{"formula": "gas-phase ligand-exchange reaction NiCl₂ + SiH₂Cl₂ → NiHCl + SiHCl₃", "xc": "ωB97X-D3(BJ) (ωB97X-V for some structures)", "triplet-path TS entropy, step 1 of 2, at 298 K and 1 bar with respect to infinitely separated reactants [J/(mol K)]": -154.6, "ZPE(TS) − ZPE(reactants), triplet path, step 1 of 2, reactants at infinite separation [kJ/mol]": 4.1}
{"formula": "a-InGaZnO (In:Ga:Zn = 5:1:3) with one O atom replaced by Cl", "case": "O site, original bond lengths 2.10 Å (Zn) and 2.10, 2.12, 2.33 Å (In)", "xc": "DD-PBE0", "remark": "a learned potential made the glass; not checked against measurements; one site in one model; includes a lasting rearrangement of the glass", "reaction energy ΔE for V_O (charge 0) + ½Cl₂ → filled site (charge +1) with EF at the conduction band minimum (negative if favourable) [eV]": -1.75, "reaction energy ΔE for V_O (charge +2) + ½Cl₂ → filled site (charge +1) with EF at the conduction band minimum (negative if favourable) [eV]": -1.97}